When bct indium ((001) top surface, current in that plane and perpendicular to [100], single crystal with fully diffuse surfaces) is calculated with r2SCAN + a Boltzmann size-effect model, the ρ_film (5 nm, 295 K) is 18.7 micro-ohm cm, the ρ_film (10 nm, 295 K) is 14.2 micro-ohm cm and the ρ_film (20 nm, 295 K) is 11.9 micro-ohm cm.
When gaseous ScCl3(C2H4) (name: trichloro(ethylene)scandium) is calculated with binary-encounter-Bethe (BEB) theory on Hartree-Fock orbitals with an ωB97M-V threshold (remark: not checked against measurements; Hartree-Fock's electronic state may differ from DFT's), the maximum total EI cross section is 16.9 Å² and the electron ionization (EI) cross-section peak energy is 72 eV.